## carbon (space group Fd-3m), substitutional Mn, charge 0, spin 1/2, about D2d symmetry, nucleus: C with 4 C at 1.53 to 1.55 Å, 3.92 Å from the atom with the most spin, mean of 8 alike
DFT-HSE06 results
carbon-13 contact hyperfine coupling: -1.91 MHz
axial component b of the carbon-13 hyperfine tensor (A∥ = a + 2b): -0.16 MHz
Voronoi atomic spin population ρ: -0.002 electrons
l = 1 component of the spin population in the atom's PAW sphere: -0.002 electrons

## 4H-SiC (space group P63mc), Ag on Si's site, 4H polytype, charge -2, spin 1/2, on the hexagonal site of Si, about C1 symmetry, nucleus: C with 3 Si at 1.81 to 1.83 Å and 1 Ag at 2.14 Å, 3.44 Å from the atom with the most spin
DD-PBE0 on HSE06 geometries results
carbon-13 contact hyperfine coupling: 25.6 MHz
axial component b of the carbon-13 hyperfine tensor (A∥ = a + 2b): 22.3 MHz
Voronoi atomic spin population ρ: 0.226 electrons

## h-BN (space group P6$_{3}$/mmc), (C$_{N}$ + H$_{i}$) complex, at the measured lattice, charge -1, spin 1/2, about C3v symmetry, nucleus: C with 1 H at 1.29 Å and 3 B at 1.51 Å, part of the defect, 1.29 Å from the atom with the most spin
DD-PBE0 on HSE06 geometries results
remark: this charge is never the stable one
carbon-13 contact hyperfine coupling: 96.8 MHz
axial component b of the carbon-13 hyperfine tensor (A∥ = a + 2b): 3.82 MHz
Voronoi atomic spin population ρ: 0.076 electrons